Calculated properties

crystal  space group  system  method  result
magnesium tin bromide MgSnBr6  R-3, rhombohedral  +1.5% biaxial strain in the (0001) plane  HSE  calculated minimum direct band gap 2.254 eV; strain-induced change in total energy 1.193 meV atom⁻¹; average of the two in-plane principal stresses (tension taken as positive) 0.442 GPa
calcium ruthenium arsenide CaRuAs  P-6m2, hexagonal  -  r²SCAN  calculated bandgap energy 0.0 eV